Calculated properties

Substitutional Si on the Al site in LiZn2AlO4 (space group I-42m) (sublattice concentration 1/5) was studied in HSE (remark: doubtful: it includes the strain energy of another functional's geometry), where its ΔE_sub equals 1.79 eV.

Within PET-OMat-S (machine-learned potential), Zr3FeCu (space group C2/m) (remark: doubtful) is found to have a G_VRH of 22.45 GPa, an E_VRH of 62.70 GPa, a Poisson's ratio (Voigt–Reuss–Hill average) of 0.397, a polycrystalline P-wave velocity of 4.333 km/s, a transverse sound velocity vt of the polycrystalline aggregate of 1.794 km/s and a Debye temperature from elastic constants of 227.6 K.

Within GGA-PBEsol, a neutral missing Ga atom (site 3 of 4) in Ga4Al4P7As (space group R3m) (48-atom cell, chemical potentials of the pure elements) (remark: doubtful) is found to have an E_form of 4.46 eV.

Substitutional vanadium on the Pt site in PtCu3 (space group Pm-3m) (sublattice concentration 1/8) was studied in N12, where its ΔE_sub equals 1.85 eV.